Calculated properties

bismuth iodide (Bi$_9$I$_2$) (P2$_1$/m, No. 11) by r²SCAN+rVV10 => total magnetic moment per atom 0.00 μB/atom
nickel niobium fluoride (NiNbF$_6$) (P$\bar{1}$, No. 2) by r²SCAN+U => total magnetic moment per atom 0.00 μB/atom
cesium lithium manganese oxide (Cs$_2$Li$_3$Mn$_3$O$_8$) (F222, No. 22) by r²SCAN+U (remark: the magnetic order is undecided) => total magnetic moment per atom 0.12 μB/atom
Sc2Fe (I4/mcm) by GGA-PBE => total magnetic moment per atom 0.18 μB/atom
Na$_3$Mn$_3$Ge$_2$Te$_8$ (R$\bar{3}$m, No. 166) by r²SCAN (remark: the magnetic order is undecided) => total magnetic moment per atom 0.00 μB/atom
strontium hafnium sulfide (SrHfS$_2$) (P6$_3$/mmc, No. 194) by r²SCAN+rVV10 => total magnetic moment per atom 0.00 μB/atom
Ni$_2$Mn$_2$O$_5$(OH)$_3$ (P1, No. 1) by r²SCAN+rVV10 => total magnetic moment per atom 0.20 μB/atom
rubidium chromium oxide (RbCrO$_2$) (P6$_3$/mmc, No. 194) by r²SCAN+U (remark: the magnetic order is undecided) => total magnetic moment per atom 0.00 μB/atom
scheelite-type terbium arsenate by GGA-PBE (remark: 4f moments left out) => total magnetic moment per atom 0.00 μB/atom
BaCa$_2$Cd$_4$Zn$_2$ intermetallic (Imma, No. 74) by r²SCAN => total magnetic moment per atom 0.00 μB/atom
LuCrFeSi2 (P4/nmm) by r²SCAN => total magnetic moment per atom 0.00 μB/atom
Cs2RbAu3 (P-3m1) by r²SCAN => total magnetic moment per atom 0.00 μB/atom
manganese iron silicide (Mn$_3$Fe$_2$Si$_3$) (P6$_3$/mcm, No. 193) by r²SCAN => total magnetic moment per atom 1.61 μB/atom
titanium iridium carbide (Ti$_5$Ir$_3$C) (P6$_3$/mcm, No. 193) by r²SCAN => total magnetic moment per atom 0.00 μB/atom
SrPb intermetallic (P4/mmm, No. 123) by GGA-PBE => total magnetic moment per atom 0.00 μB/atom
scandium carbide (Sc$_4$C$_3$) (I$\bar{4}$3d, No. 220) by r²SCAN+rVV10 => total magnetic moment per atom 0.00 μB/atom